{"formula": "vanadium tetraphosphide (VP4)", "sg": "C2/m, no. 12", "case": "(001) surface plane, d_slab = 4.9 Å", "xc": "DFT-PBEsol", "specific surface energy [J/m^2]": 1.7}
{"formula": "CdHg2SSe2", "sg": "Cmc21, no. 36", "xc": "DFT-r2SCAN", "E_form [eV per atom]": -0.4}
{"formula": "Cu2Ru6TaTi7", "sg": "Cm, no. 8", "case": "dopants close together", "xc": "DFT-PBEsol", "DOS within ~0.4 eV of E_F [states/eV per atom]": 0.561, "pairwise interaction energy ΔE_int (positive = repulsive) [eV]": 0.050}
{"formula": "gallium(III) arsenide (GaAs)", "case": "Ti_Ga, 1/16 substitution", "xc": "DFT-PBEsol", "energy of substitution [eV]": 0.8}
{"formula": "Li2Na2O4Sn", "sg": "P-1, no. 2", "xc": "vdW-DF-C09", "computed bandgap [eV]": 2.1}
{"formula": "tungsten(VI) oxide (WO3)", "sg": "Pm-3m, no. 221", "case": "Te_W, 1/8 substitution", "xc": "DFT-HSE06", "computed largest gap near E_F [eV]": 1.676, "computed HOMO-LUMO gap [eV]": 1.676, "lab value": "undoped WO3 (P21/c): band gap = 2.8 eV (approximate)"}
{"formula": "BaLaNO", "sg": "R3m, no. 160", "case": "(11-20) surface plane, d_slab = 5.7 Å", "xc": "vdW-DF", "ionization potential (IP) [eV]": 1.7}
{"formula": "AgAl2Cu2", "sg": "P4/mbm, no. 127", "case": "(100) surface plane, d_slab = 7.1 Å", "xc": "DFT-PBEsol", "DOS within ~0.2 eV of E_F [states/eV per atom]": 0.269}